Simulation summary

Formula	Space group	Theory	Result
La2Au4InAl3	P-4m2	r²SCAN	unscreened free-carrier plasma energy ħω_p 4.86 eV; minimum Drude plasma frequency over polarization directions 3.66 eV; ħω of the lowest plasmon 11.61 eV; localized surface plasmon resonance quality factor −ε$_1$/ε$_2$ at 633 nm 0.26; absorptance averaged over the solar spectrum in the opaque limit 39 %; visible light transmittance of a 10 nm film 30 %
tetragonal SrY$_2$Mg$_3$	P4/mmm	r²SCAN	unscreened free-carrier plasma energy ħω_p 3.16 eV; minimum Drude plasma frequency over polarization directions 2.42 eV; ħω of the lowest plasmon 10.45 eV; localized surface plasmon resonance quality factor −ε$_1$/ε$_2$ at 633 nm 0.26; absorptance averaged over the solar spectrum in the opaque limit 42 %; visible light transmittance of a 10 nm film 34 %
rhombohedral PdRh$_3$Te$_6$	R3	r²SCAN	unscreened free-carrier plasma energy ħω_p 2.65 eV; minimum Drude plasma frequency over polarization directions 2.59 eV; ħω of the lowest plasmon 18.44 eV; absorptance averaged over the solar spectrum in the opaque limit 45 %; visible light transmittance of a 10 nm film 21 %; energy width ΔE of the hyperbolic window 0.00 eV
hexagonal HoMg$_2$Cu$_9$	P6$_3$/mmc	r²SCAN	unscreened free-carrier plasma energy ħω_p 4.65 eV; minimum Drude plasma frequency over polarization directions 3.66 eV; ħω of the lowest plasmon 10.10 eV; localized surface plasmon resonance quality factor −ε$_1$/ε$_2$ at 633 nm 1.6; absorptance averaged over the solar spectrum in the opaque limit 22 %; visible light transmittance of a 10 nm film 38 %
tetragonal La$_4$SnS$_3$	I4/mmm	r²SCAN+rVV10	unscreened free-carrier plasma energy ħω_p 3.57 eV; minimum Drude plasma frequency over polarization directions 3.33 eV; ħω of the lowest plasmon 12.02 eV; absorptance averaged over the solar spectrum in the opaque limit 59 %; visible light transmittance of a 10 nm film 51 %; energy width ΔE of the hyperbolic window 0.00 eV
tetragonal Pd$_6$In$_2$B	P4/mmm	r²SCAN	unscreened free-carrier plasma energy ħω_p 3.76 eV; minimum Drude plasma frequency over polarization directions 3.34 eV; localized surface plasmon resonance quality factor −ε$_1$/ε$_2$ at 633 nm 0.59; absorptance averaged over the solar spectrum in the opaque limit 37 %; visible light transmittance of a 10 nm film 29 %; energy width ΔE of the hyperbolic window 0.00 eV
V2MoCr	F-43m	r²SCAN	unscreened free-carrier plasma energy ħω_p 7.10 eV; ħω of the lowest plasmon 11.04 eV; absorptance averaged over the solar spectrum in the opaque limit 34 %; visible light transmittance of a 10 nm film 13 %; mean ε2 over 800–2500 nm (interband only, no Drude term) 34
orthorhombic Zr$_4$N	Cmce	r²SCAN	unscreened free-carrier plasma energy ħω_p 2.43 eV; minimum Drude plasma frequency over polarization directions 2.29 eV; ħω of the lowest plasmon 16.33 eV; absorptance averaged over the solar spectrum in the opaque limit 44 %; visible light transmittance of a 10 nm film 24 %; energy width ΔE of the hyperbolic window 0.00 eV
tetragonal Ti$_2$WP$_2$	P4/mbm	r²SCAN	unscreened free-carrier plasma energy ħω_p 4.65 eV; minimum Drude plasma frequency over polarization directions 4.55 eV; ħω of the lowest plasmon 21.51 eV; localized surface plasmon resonance quality factor −ε$_1$/ε$_2$ at 633 nm 0.30; absorptance averaged over the solar spectrum in the opaque limit 39 %; visible light transmittance of a 10 nm film 27 %
Co6AlGe	P4/mmm	r²SCAN	unscreened free-carrier plasma energy ħω_p 5.29 eV; minimum Drude plasma frequency over polarization directions 5.22 eV; ħω of the lowest plasmon 19.10 eV; localized surface plasmon resonance quality factor −ε$_1$/ε$_2$ at 633 nm 0.26; absorptance averaged over the solar spectrum in the opaque limit 38 %; visible light transmittance of a 10 nm film 27 %
orthorhombic Mo$_{12}$AlGe$_3$	Pmmm	r²SCAN	unscreened free-carrier plasma energy ħω_p 5.20 eV; minimum Drude plasma frequency over polarization directions 5.03 eV; ħω of the lowest plasmon 21.92 eV; absorptance averaged over the solar spectrum in the opaque limit 38 %; visible light transmittance of a 10 nm film 13 %; energy width ΔE of the hyperbolic window 0.00 eV
monoclinic MgPt$_6$Al$_5$	C2/m	r²SCAN	unscreened free-carrier plasma energy ħω_p 6.71 eV; minimum Drude plasma frequency over polarization directions 5.22 eV; ħω of the lowest plasmon 19.62 eV; localized surface plasmon resonance quality factor −ε$_1$/ε$_2$ at 633 nm 0.58; absorptance averaged over the solar spectrum in the opaque limit 32 %; visible light transmittance of a 10 nm film 34 %
triclinic Zn$_3$Ga$_2$Al$_2$	P$\bar{1}$	r²SCAN	unscreened free-carrier plasma energy ħω_p 7.96 eV; minimum Drude plasma frequency over polarization directions 6.50 eV; ħω of the lowest plasmon 13.72 eV; localized surface plasmon resonance quality factor −ε$_1$/ε$_2$ at 633 nm 0.96; absorptance averaged over the solar spectrum in the opaque limit 19 %; visible light transmittance of a 10 nm film 11 %
cubic PdCr$_2$S$_4$	Fd$\bar{3}$m	r²SCAN	unscreened free-carrier plasma energy ħω_p 2.83 eV; ħω of the lowest plasmon 21.07 eV; absorptance averaged over the solar spectrum in the opaque limit 61 %; visible light transmittance of a 10 nm film 45 %; mean ε2 over 800–2500 nm (interband only, no Drude term) 11
rhombohedral LaNi$_2$Ir	R$\bar{3}$m	r²SCAN	unscreened free-carrier plasma energy ħω_p 3.22 eV; minimum Drude plasma frequency over polarization directions 2.29 eV; ħω of the lowest plasmon 9.00 eV; localized surface plasmon resonance quality factor −ε$_1$/ε$_2$ at 633 nm 0.14; absorptance averaged over the solar spectrum in the opaque limit 42 %; visible light transmittance of a 10 nm film 23 %
orthorhombic Mg$_2$Pt$_3$Au$_3$	Pmmm	r²SCAN	unscreened free-carrier plasma energy ħω_p 5.23 eV; minimum Drude plasma frequency over polarization directions 5.12 eV; localized surface plasmon resonance quality factor −ε$_1$/ε$_2$ at 633 nm 0.18; absorptance averaged over the solar spectrum in the opaque limit 37 %; visible light transmittance of a 10 nm film 18 %; energy width ΔE of the hyperbolic window 0.00 eV
orthorhombic CuPdS$_2$	Pmna	r²SCAN	unscreened free-carrier plasma energy ħω_p 2.91 eV; minimum Drude plasma frequency over polarization directions 2.33 eV; ħω of the lowest plasmon 20.32 eV; absorptance averaged over the solar spectrum in the opaque limit 62 %; visible light transmittance of a 10 nm film 38 %; energy width ΔE of the hyperbolic window 0.00 eV
orthorhombic Ca$_2$RhPtZn	Imm2	r²SCAN	unscreened free-carrier plasma energy ħω_p 4.45 eV; minimum Drude plasma frequency over polarization directions 3.62 eV; ħω of the lowest plasmon 10.77 eV; localized surface plasmon resonance quality factor −ε$_1$/ε$_2$ at 633 nm 0.04; absorptance averaged over the solar spectrum in the opaque limit 47 %; visible light transmittance of a 10 nm film 35 %
VWMn4	F-43m	r²SCAN	unscreened free-carrier plasma energy ħω_p 2.79 eV; ħω of the lowest plasmon 21.66 eV; absorptance averaged over the solar spectrum in the opaque limit 38 %; visible light transmittance of a 10 nm film 12 %; mean ε2 over 800–2500 nm (interband only, no Drude term) 50
hexagonal SrPt$_3$Cu$_2$	P6/mmm	r²SCAN	unscreened free-carrier plasma energy ħω_p 3.95 eV; minimum Drude plasma frequency over polarization directions 3.90 eV; localized surface plasmon resonance quality factor −ε$_1$/ε$_2$ at 633 nm 0.25; absorptance averaged over the solar spectrum in the opaque limit 40 %; visible light transmittance of a 10 nm film 20 %; energy width ΔE of the hyperbolic window 0.00 eV
tetragonal Ca$_2$Pd$_3$CuAs$_4$	P$\bar{4}$m2	r²SCAN	unscreened free-carrier plasma energy ħω_p 4.09 eV; minimum Drude plasma frequency over polarization directions 3.24 eV; ħω of the lowest plasmon 15.02 eV; localized surface plasmon resonance quality factor −ε$_1$/ε$_2$ at 633 nm 0.89; absorptance averaged over the solar spectrum in the opaque limit 40 %; visible light transmittance of a 10 nm film 56 %
Y2Pd5Au	I4/mmm	r²SCAN	unscreened free-carrier plasma energy ħω_p 4.18 eV; ħω of the lowest plasmon 8.96 eV; absorptance averaged over the solar spectrum in the opaque limit 48 %; visible light transmittance of a 10 nm film 16 %; energy width ΔE of the hyperbolic window 0.00 eV; mean ε2 over 800–2500 nm (interband only, no Drude term) 6.4
Ca2MgIr2Al	Ibam	r²SCAN	unscreened free-carrier plasma energy ħω_p 3.25 eV; minimum Drude plasma frequency over polarization directions 2.43 eV; ħω of the lowest plasmon 7.98 eV; localized surface plasmon resonance quality factor −ε$_1$/ε$_2$ at 633 nm 0.34; absorptance averaged over the solar spectrum in the opaque limit 41 %; visible light transmittance of a 10 nm film 27 %
tetragonal Sr$_2$CuAu$_3$Ga$_4$	P$\bar{4}$m2	r²SCAN	unscreened free-carrier plasma energy ħω_p 5.14 eV; minimum Drude plasma frequency over polarization directions 3.95 eV; ħω of the lowest plasmon 12.06 eV; localized surface plasmon resonance quality factor −ε$_1$/ε$_2$ at 633 nm 0.69; absorptance averaged over the solar spectrum in the opaque limit 31 %; visible light transmittance of a 10 nm film 27 %
tetragonal HfRhIrSn	I$\bar{4}$m2	r²SCAN	unscreened free-carrier plasma energy ħω_p 2.19 eV; minimum Drude plasma frequency over polarization directions 1.53 eV; ħω of the lowest plasmon 20.99 eV; absorptance averaged over the solar spectrum in the opaque limit 47 %; visible light transmittance of a 10 nm film 22 %; energy width ΔE of the hyperbolic window 0.00 eV
monoclinic Sc$_2$TaNbC$_4$	P2/m	r²SCAN	unscreened free-carrier plasma energy ħω_p 3.45 eV; minimum Drude plasma frequency over polarization directions 3.33 eV; absorptance averaged over the solar spectrum in the opaque limit 50 %; visible light transmittance of a 10 nm film 30 %; mean ε2 over 800–2500 nm (interband only, no Drude term) 26
tetragonal Mn3Ge	I4/mmm	r²SCAN	unscreened free-carrier plasma energy ħω_p 3.79 eV; minimum Drude plasma frequency over polarization directions 3.70 eV; ħω of the lowest plasmon 18.15 eV; absorptance averaged over the solar spectrum in the opaque limit 47 %; visible light transmittance of a 10 nm film 21 %; energy width ΔE of the hyperbolic window 0.00 eV
Sc4Ru2In5	P2/m	r²SCAN	unscreened free-carrier plasma energy ħω_p 3.98 eV; minimum Drude plasma frequency over polarization directions 3.36 eV; ħω of the lowest plasmon 12.39 eV; localized surface plasmon resonance quality factor −ε$_1$/ε$_2$ at 633 nm 0.25; absorptance averaged over the solar spectrum in the opaque limit 37 %; visible light transmittance of a 10 nm film 26 %
orthorhombic TmCd$_3$	Cmcm	r²SCAN	unscreened free-carrier plasma energy ħω_p 4.95 eV; minimum Drude plasma frequency over polarization directions 4.15 eV; ħω of the lowest plasmon 10.60 eV; localized surface plasmon resonance quality factor −ε$_1$/ε$_2$ at 633 nm 0.50; absorptance averaged over the solar spectrum in the opaque limit 35 %; visible light transmittance of a 10 nm film 27 %
orthorhombic HfGeSi	Cmcm	r²SCAN	unscreened free-carrier plasma energy ħω_p 4.03 eV; minimum Drude plasma frequency over polarization directions 2.50 eV; ħω of the lowest plasmon 18.83 eV; absorptance averaged over the solar spectrum in the opaque limit 46 %; visible light transmittance of a 10 nm film 20 %; energy width ΔE of the hyperbolic window 0.00 eV
cubic La$_7$Bi	Fm$\bar{3}$m	r²SCAN	unscreened free-carrier plasma energy ħω_p 2.99 eV; ħω of the lowest plasmon 9.82 eV; localized surface plasmon resonance quality factor −ε$_1$/ε$_2$ at 633 nm 0.70; absorptance averaged over the solar spectrum in the opaque limit 27 %; visible light transmittance of a 10 nm film 24 %; mean ε2 over 800–2500 nm (interband only, no Drude term) 71
Mg3TiIr2	Fd-3m	r²SCAN	unscreened free-carrier plasma energy ħω_p 2.47 eV; ħω of the lowest plasmon 12.22 eV; absorptance averaged over the solar spectrum in the opaque limit 46 %; visible light transmittance of a 10 nm film 16 %; mean ε2 over 800–2500 nm (interband only, no Drude term) 27